At the r2SCAN+U shifted to the HSE06 gap level, Fe₂PaTiO₆ (P1) shows a theoretical optical absorption onset relative to Eg of 0.08 eV, a photon energy at which the direct absorption coefficient reaches 10 μm⁻¹ of 3.28 eV, an α_dir(589 nm) of 0.00 per μm and a maximum theoretical PV efficiency for a 0.5-micrometer-thick absorber (direct absorption only) of 13.6 %.

At the r2SCAN level, TiFeNiGa (F-43m) shows an average Bader volume of Ti of 9.4 Å³, an average Bader volume of Fe of 13.4 Å³, an average Bader volume of Ni of 13.8 Å³ and an average Bader volume of Ga of 13.4 Å³.